Computed values

1. amorphous Al<sub>2</sub>O<sub>3</sub> with 7.2×10¹⁴ OH/cm², Mo(CO)6 adsorbed on a full inhibitor layer of 2,2,6,6-tetramethyl-3,5-heptanedione (enol) (bound by Hthd + OH* → C11H19O2* + H2O; 1.8 per nm²), less one molecule per cell,, 1.11 nm² cell, gas at 10 Pa: transition-state theory on ωB97M-V//r²SCAN+rVV10 (remark: not checked against measurements; one patch of a glass that a learned potential made; the slab has a lower form; with estimated vibrations) log10(equilibrium coverage) of the molecularly adsorbed species at 250 °C, as a fraction of sites and with reactions neglected -5.7
2. cleavage of adsorbed SiCl<sub>3</sub>OCH(CH<sub>3</sub>)<sub>2</sub> into adsorbed SiCl<sub>2</sub>OCH(CH<sub>3</sub>)<sub>2</sub> and one Cl adatom on the Si-terminated (021) face of TiSi<sub>2</sub> in the C49 structure (lattice constants ordered a < c < b): harmonic transition-state theory on optB88-vdW//rev-vdW-DF2 (remark: the same calculation in rev-vdW-DF2 missed its lab check on barriers; the saddle is mainly another motion than the bond's breaking) log10 k<sub>f</sub>(200 °C) in s⁻¹ 5.1, log10 k<sub>f</sub>(300 °C) in s⁻¹ 6.3, log10 k<sub>f</sub>(400 °C) in s⁻¹ 7.2, log10(k<sub>rev</sub>/s⁻¹) at 300 °C, per site at unit coverages -2.1, common logarithm of the reaction probability per molecule striking the surface from the gas at 300 °C -5.0
3. dissociation of gas-phase SiHF<sub>2</sub>I⁺ into SiF<sub>2</sub>I⁺ and H: ωB97M-V//ωB97X-D3(BJ) (remark: not checked against measurements) reaction energy for dissociation at 0 K 2.08 eV
4. monoclinic (P21/c) Hf<sub>0.5</sub>Zr<sub>0.5</sub>O<sub>2</sub> where Al and Ge occupy 6.25% and 3.12% of the cation sites and compensating vacancies occupy 1.56% of the O sites, stress-free, one quasi-random Zr15Hf14Al2GeO63 cell: PBEsol (remark: not checked against measurements) shortest edge length of the pseudo-cubic unit cell 5.082 Å, intermediate pseudocubic lattice constant 5.140 Å, long-axis lattice parameter of the pseudocubic cell 5.295 Å
5. HfZrO<sub>4</sub> (HZO) in Cmmm, Mg substituting for Hf: DD-RSH-CAM upper limit of the stable charge-state range 2 e, lowest charge state that is stable -2 e
6. InGaZnO<sub>4</sub> (amorphous, low density, 5.53 g/cm³), 24 Zn atoms, defect-free, quenched sample 3: r²SCAN with semicore states (remark: such values missed their lab check; a learned potential made the glass) average magnitude of the ⁶⁷Zn quadrupole coupling constant C_Q over all Zn atoms 27.6 MHz, mean absolute ⁶⁷Zn quadrupolar coupling constant C_Q over the 3 sites coordinated by 3 O atoms 54.3 MHz, mean absolute ⁶⁷Zn quadrupolar coupling constant C_Q over the 17 sites coordinated by 4 O atoms 24.3 MHz, mean absolute ⁶⁷Zn quadrupolar coupling constant C_Q over the 4 sites coordinated by 5 O atoms 21.5 MHz
7. amorphous In-Ga-Zn oxide (In:Ga:Zn = 1:3:6), O atom (neighbours Ga at 1.88 Å (which has 4 O), Zn at 1.98 Å (4 O), Zn at 2.10 Å (4 O), In at 2.25 Å (5 O)), defect-free, quenched sample 2: r2SCAN (remark: not checked against measurements; a learned potential made the glass) O 1s BE shift (initial state only) vs. mean O BE of the defect-free film 0.56 eV
8. Mg-Si codoped zincblende AlN with 8.33% and 8.33% of the cations replaced, respectively, stress-free, one quasi-random Al40Mg4Si4N48 cell: LDA (remark: not checked against measurements) ΔE relative to wurtzite 21.3 meV per formula unit
9. Al-Y compound Al<sub>3</sub>Y in P6<sub>3</sub>/mmc, interstitial O: r2SCAN (remark: not checked against measurements) formation energy relative to the most stable O site in the extreme Al-rich limit, where a native defect has zero formation energy 0.00 eV, formation energy relative to the most stable O site in the extreme Y-rich limit, where a native defect has zero formation energy 0.00 eV, formation energy relative to the most stable O site, at the midpoint of the chemical potential range 0.00 eV
10. free-standing rutile (P42/mnm) TiO<sub>2</sub>(110) slab with 4 cation layers, 2×1 cell, with 2 × (O replaced by NH) on each face per 38 Å² cell: r²SCAN on r²SCAN+rVV10 geometries (remark: not checked against measurements; these methods wrongly put other TiO2 phases below rutile) energy relative to the bulk rutile (P42/mnm) phase and free NH3 and H2O at 0 K 447.1 meV per cation
11. GaN in P63mc, slip by 1/3[1-100] on (0001), in the glide set, under 2% tensile biaxial strain in the plane: HSE06 on r²SCAN geometries (remark: not checked against measurements) unstable SFE with out-of-plane relaxation only 1735 mJ/m², generalised stacking fault energy at complete slip, with relaxation restricted to the normal direction 84.8 mJ/m²
12. aqueous species Ce(OH)<sub>2</sub>(H<sub>2</sub>O)<sub>5</sub>⁺, distorted capped trigonal prismatic, doublet: B3LYP-D4/C-PCM with no outer waters shortest Ce–O(hydroxo) bond distance 2.259 Å, Ce–OH bond length (max) 2.269 Å, shortest cerium–water bond length 2.616 Å, longest Ce–water bond distance 2.708 Å